Simulation summary

Within r2SCAN+rVV10, Ca₃Hf₂PbO₉ (calcium hafnium lead oxide) (P-3m1, No. 164) is found to have a hole mass (harmonic mean over directions) of 1.389 m_e. Within HSE, LaSc2Zn (P4mm) is found to have a lowest optical phonon at the zone centre (negative if imaginary) of 82.59 cm⁻¹. Within HSE, Ta5NbSi2 (P-4m2) is found to have an energy of formation of -0.35 eV per atom. Within MACE-MPA-0 (machine-learned potential), Ga₄Al₃PAs₆ (R3m, No. 160) is found to have an elastic constant C44 of 31.19 GPa, a Poisson's ratio (Hill average) of 0.293, a Vickers hardness (empirical estimate) of 5.469 GPa, a longitudinal speed of sound in a polycrystal of 5.357 km/s, a transverse speed of sound in a polycrystal of 2.898 km/s and an elastic Debye temperature of 338.0 K. Within r²SCAN, SrGa₄O₇ (strontium gallium oxide) (C2/c, No. 15) (-0.8% uniaxial strain along [001]) is found to have an energy relative to the unstrained cell of 0.416 meV/atom and a uniaxial stress, positive in tension of -1.170 GPa. Within PET-OMat-S (machine-learned potential), BeSnPAs (I2₁2₁2₁, No. 24) is found to have an energy of formation of -0.21 eV per atom. Within GGA-PBEsol, Cs₂CdCl₂Br₂ (I4/mmm, No. 139) is found to have a static permittivity of 8.0. Within GGA-PBEsol, CuNi2InSb (P3m1) is found to have an elastic constant C33 of 214.6 GPa, an elastic constant C44 of 51.20 GPa, a Drude plasma energy (mean over directions) of 5.011 eV, a Drude plasma energy (in the basal plane) of 5.626 eV, a Drude plasma energy (along c) of 3.469 eV and a resistivity times mean free path, ρλ (mean over directions) of 13.14 10⁻¹⁶ Ω m². Within r²SCAN, Co₇Cu intermetallic (Fm-3m, No. 225) is found to have a lattice constant a of 7.038 Å, a density of 9.071 g/cm³ and a mean distance to the nearest neighbour of 2.488 Å. Within HSE, ordered AlP₀.₅Sb₀.₅ (Pmc2₁, No. 26) (at 2 GPa) is found to have a calculated band gap of 1.45 eV. La8AgAuAl2 (I4/mmm) was studied in r²SCAN (remark: without LO-TO splitting), where its top optical phonon equals 220 cm⁻¹. Within PET-OMat-S (machine-learned potential), In₂AlGa₃P₄Sb₂ (Cm, No. 8) is found to have a volume of 25.7 Å³ per atom. chalcopyrite zinc silicon nitride (+1% biaxial strain in the (001) plane, other dimensions held) was studied in HSE06+BSE, where its refractive index at 589 nm with excitons equals 2.335. Experiment gives ZnSiN2 (Pna21) a refractive index of 2.205 (film, at 676.4 nm, along c, TE max guided mode, assumed to be n_z). YAgNi intermetallic (Imma, No. 74) was studied in HSE (remark: doubtful: it relaxed to a cell whose proportions differ from the given one's by over 8%; without LO-TO splitting), where its top optical phonon equals 233 cm⁻¹. ordered Ca₃Si₀.₅Ge₀.₅O (Imm2, No. 44) was studied in r²SCAN, where its volume equals 20.8 Å³ per atom. MgCd₂Zn₃Te₆ (magnesium cadmium zinc telluride) (Pmm2, No. 25) was studied in GGA-PBEsol (remark: doubtful), where its static permittivity equals 11.0.